DFT results

PBEsol predicts that C at the coincidence interface of Cu(111) with Ti(0001) (one solute atom per 0.66 nm², matched at 4:3 surface cells, rotated by 30°, Ti strained by -0.6% and -0.6%) (remark: the same calculation in r2SCAN missed its lab check; an idealized interface, with no sites tried inside the Ti; a lower, rearranged form isn't counted; the conductor would break within itself first) has a change in ideal work of separation per segregant atom, Rice-Wang thermodynamic model, segregant on the Cu fracture surface (negative if embrittling) of 1.89 eV.